Simulation summary

At the r2SCAN-D4//ωB97X-D3(BJ) level, gaseous AlH3 (name: aluminium trihydride) (remark: not checked against measurements) shows a vertical electron affinity of 0.40 eV, an adiabatic electron affinity of 0.56 eV and an anion vertical detachment energy of 1.10 eV.
At the GGA-PBEsol level, the Σ3 (55-1)/(117)[1-10] asymmetric tilt grain boundary in fcc Cu (remark: not checked against measurements) shows a work of separation of 3.26 J/m².
According to r²SCAN, Co migration by the interstitial mechanism in diamond cubic Si in Fd-3m (path: the lowest for long-range travel, charge 0) (remark: a rival form or path lies close; this method missed its lab check) has a migration volume (positive if pressure raises the barrier) of 5.0 Å³, a slope of the migration barrier with tensile biaxial strain in the (001) plane (minimum over orientations) of -55 meV/%, a slope of the migration barrier with tensile biaxial strain in the (001) plane (maximum over orientations) of -30 meV/%, a slope of the migration barrier with tensile strain under uniaxial stress along [110] (minimum over orientations) of -32 meV/% and a slope of the migration barrier with tensile strain under uniaxial stress along [110] (maximum over orientations) of -9 meV/%.
At the HSE06//r2SCAN+rVV10 level, the removal of one surface atom as GaBr3(g) on originally adsorbate-free amorphous InGaZnO₄ following oxygen-to-bromine exchange (1.7 O removed per nm², 2 Br added per O removed) (1.16 nm² supercell) (remark: not checked against measurements; an upper bound; one patch of a glass that a learned potential made) shows a removal energy (at the easiest site found, with any ligands taken from the surface) of 4.87 eV.
According to r2SCAN+rVV10, an MFM capacitor at 0 V (ferroelectric: tetragonal P4mm KNbO₃ (001), both electrodes: Ag (001)) (16 cation planes thick, ending in NbO2 below and KO above, fcc Ag strained to fit the film, abrupt single-domain model, polarized toward the top interface) (remark: the same calculation in HSE06 missed its lab check; sensitive to the k-mesh; carriers spilled into the film in r2SCAN+rVV10, so barriers and fields reflect a pinned band edge, not the interface) has an electron barrier (interface that the polarization points away from) of -0.60 eV, an electron barrier (interface that the polarization points toward) of 0.67 eV, a hole barrier (interface that the polarization points away from) of 2.59 eV and a hole barrier (interface that the polarization points toward) of 1.32 eV.
At the B2GP-PLYP-D3(BJ)//ωB97X-D3(BJ) level, neutral loss of H₂O on electron ionization of gaseous ZrCl₄(OH₂) (products: ZrCl₄⁺ + H₂O + 2 e⁻) (remark: not checked against measurements) shows a thermochemical threshold energy at 0 K of 11.92 eV.
At the r2SCAN+rVV10//rev-vdW-DF2 level, HCl on Cl/Rh(111) at an Cl precoverage of 6.0 atoms/nm² (supercell area of 1.01 nm²) (remark: the same calculation in rev-vdW-DF2 missed its lab check on clean surfaces; the slab's lower magnetic state isn't used) shows an adsorption energy (negative if bound) of -0.61 eV and a change in adsorption energy from the clean surface (positive if weaker) of -0.17 eV.
At the LC-ωPBE-D3(BJ)/SMD//B3LYP-D4 with no outer waters and a literature proton hydration energy level, the reaction of [Pt(OH)₄(H₂O)₂] with H⁺ and Cl⁻ in water to give [PtCl(OH)₃(H₂O)₂] and H₂O (remark: not checked against measurements, and ωB97M-V/SMD's mean absolute error on binding constants is 8.1 log units) shows a log10 of the equilibrium constant at 25 °C of 15.7.
According to LAK on r2SCAN geometries, a Ga atom (bonded to 4 O at 1.79 to 1.90 Å) in amorphous In-Ga-Zn-O (In:Ga:Zn = 1:3:2) (undefected host, quenched structure no. 7) (remark: such values missed their lab check; a learned potential made the glass) has a quadrupole coupling C_Q of ⁷¹Ga of -19.7 MHz.
At the r²SCAN level, an isolated 1.17 nm thick (010) slab of nickel monosilicide (NiSi) in Pnma, #62 (7 atomic layers thick, top surface covered by an ordered oxygen overlayer at 3.5 atoms nm⁻², T = 300 K, current ∥ [001]) (remark: not checked against measurements) shows a ballistic conductance per width (Fermi level shifted by -0.2 eV) of 4.73 G₀/nm, a ballistic conductance per width (Fermi level shifted by -0.1 eV) of 5.18 G₀/nm, a ballistic conductance per width (Fermi level shifted by +0.1 eV) of 5.34 G₀/nm and a ballistic conductance per width (Fermi level shifted by +0.2 eV) of 4.96 G₀/nm.
According to ωB97M-V//ωB97X-D3(BJ), gaseous WO2I (name: iododioxotungsten) (remark: not checked against measurements; spin-contaminated) has an adiabatic electron affinity of 2.66 eV.
At the rev-vdW-DF2//PBE0-D3(BJ) level, the gas-phase reaction Al(CH3CH2CH2CH2)(CH3)2 → Al(C2H5)(CH3)2 + C2H4 (remark: the same calculation in ωB97M-V missed its lab check on main-group barriers) shows an activation enthalpy at 298 K (one step) of 140.0 kJ/mol.
According to scalar-relativistic Hartree-Fock, the Mg + Sr system (two neutral atoms in free space) (spin-polarized (unrestricted), lowest state found) (remark: unlike r2SCAN's) has a net number of unpaired spins (0.6 Å apart) of 4, a net number of unpaired spins (0.7 Å apart) of 4, a net number of unpaired spins (0.8 Å apart) of 4, a net number of unpaired spins (0.9 Å apart) of 2, a net number of unpaired spins (1 Å apart) of 2 and a net number of unpaired spins (2.2 Å apart) of 0.00.
According to r²SCAN, an O atom (bonded to 3 In and 1 Zn; 3.68 Å from the defect) at an O vacancy holding one H (charge +1; as H on metal; the missing O was bonded to 1 In, 2 Ga and 1 Zn; nearest metals Ga at 1.8 Å, Zn at 2.0 Å, Ga at 2.3 Å, In at 2.6 Å and In at 3.3 Å) in amorphous In-Ga-Zn-O (In:Ga:Zn = 2:1:3) (remark: such values missed their lab check; a learned potential made the glass) has a quadrupole coupling C_Q of ¹⁷O of 2.86 MHz and a field-gradient asymmetry η of 0.28.
At the r²SCAN level, an In atom (with a share of the trapped electrons; neighbours O at 2.15, 2.15 and 2.38 Å; nearest metal In at 3.22 Å; 2.46 Å from the defect) at an O vacancy holding one H (charge -1; as H on metal; the missing O was bonded to 2 In and 1 Ga; nearest metals Ga at 1.9 Å, In at 2.2 Å, In at 2.5 Å, In at 3.5 Å and In at 3.7 Å) in amorphous In-Ga-Zn-O (In:Ga:Zn = 3:1:1) (remark: such values missed their lab check, which had only other elements; a learned potential made the glass; it may ionize in a larger cell; metals trap two of the electrons, and in HSE06 such forms are almost never as stable as charge +1; the sign means little, as η is near 1) shows a quadrupole coupling C_Q of ¹¹⁵In of -277 MHz and a field-gradient asymmetry η of 1.
According to r2SCAN-D4/SMD//B3LYP-D4, the aqueous cleavage of the Si-F bond of SiH3-F by water (helped by HF) (3 further explicit waters, etchant at 1 mol/L, associative path) (remark: this method missed its lab check) has a Gibbs energy of the reactant complex relative to the separated reactants (25 °C) of 25.9 kJ/mol, a Gibbs energy of the intermediate relative to the separated reactants (adduct, 25 °C) of 22.6 kJ/mol, a Gibbs energy of the second transition state relative to the separated reactants (Si-F breaks and 5 H transfers, 25 °C) of 56.5 kJ/mol and a Gibbs energy of the product complex relative to the separated reactants (25 °C) of 35.0 kJ/mol.
At the r2SCAN+rVV10 level, initially unpassivated aluminum (111) surface with iodine adsorbed to an areal density of 10.9 atoms/nm² (0.83 nm² supercell) (remark: a rebuilt layer, which a real surface needn't reach) shows a number of broken back bonds in the cell of 38.
At the r2SCAN+rVV10 + transition-state theory with a kT/h prefactor level, non-defect Zn-O bond near the interface of a-In₃GaZn₂O₈ covered by a-HfO₂ (0.9 Å into the amorphous HfO2 from interface 1, total charge 0, reaction: among the atoms of Zn-O + HF, a step that breaks O-H and Hf-O and forms Zn-O, O-Hf and O-H) (remark: one path at one site in one model; a more direct path may be much lower; more than one step, with one saddle converged; not checked against measurements) shows a log10 of the zero-point-corrected forward rate per second (at 125 °C) of -0.7, a log10 of the zero-point-corrected forward rate per second (at 400 °C) of 5.1, a log10 of the zero-point-corrected reverse rate per second (at 125 °C) of -7.7 and a log10 of the zero-point-corrected reverse rate per second (at 400 °C) of 0.9.
At the ωB97X-D3(BJ) level, the metathesis reaction WBr₅ + Si₂H₆ → WHBr₄ + SiH₃SiH₂Br in the gas phase shows a reaction entropy at 298 K and 1 bar of 25.3 J/(mol K) and a zero-point contribution to the reaction enthalpy of 3.2 kJ/mol.
At the LAK on r2SCAN geometries level, an O atom (bonded to 3 In and 1 Ga; 3.67 Å from the defect) at interstitial H (charge -1; as a hydroxyl; nearest metals In at 2.6 Å, In at 2.7 Å, In at 2.8 Å, In at 2.9 Å and In at 3.1 Å) in a-In-Ga-O (cation ratio In:Ga = 3:1) (remark: such values missed their lab check; a learned potential made the glass; it may ionize in a larger cell; metals trap two of the electrons, and in HSE06 such forms are almost never as stable as charge +1) shows a quadrupole coupling C_Q of ¹⁷O of 3.29 MHz.
At the optB88-vdW//rev-vdW-DF2 level, the surface reaction SiF₃(ads) → SiF₂(ads) + F(ads) on C49-TiSi₂(021) with Si termination (lattice parameters a < c < b) (remark: the same calculation in rev-vdW-DF2 missed its lab check) shows an activation barrier from the adsorbed reactant of 0.79 eV.
According to r2SCAN+rVV10, Ga-doped wurtzite Al₀.₈₃Sc₀.₁₇N with Ga on 8.33% of cation sites (cell and ions relaxed to zero stress, single Al₃₆Sc₈Ga₄N₄₈ SQS cell) (remark: this method missed its lab check) has an optical permittivity perpendicular to c of 4.69 and an optical permittivity along c of 4.89.
According to r²SCAN, La-doped wurtzite GaN with La on 33.3% of cation sites ((0001) film, ε_xx = ε_yy = -3%, single SQS cell (Ga₃₂La₁₆N₄₈), single ferroelectric domain) (remark: the same calculation in r2SCAN+rVV10 missed its lab check; functionals disagree widely) has a piezoelectric constant d33,f of a clamped film (along its normal) of -1.97 pm/V.
At the r2SCAN+rVV10 level, one Rh atom adsorbed on 2% biaxially tensile-strained free-standing monolayer h-BN with a single B vacancy (adsorption configuration, supercell of 71 atoms excluding the adatom) shows a highest filled level relative to the vacuum (on the atom's side) of -5.18 eV and a lowest empty level relative to the vacuum (on the atom's side) of -2.99 eV.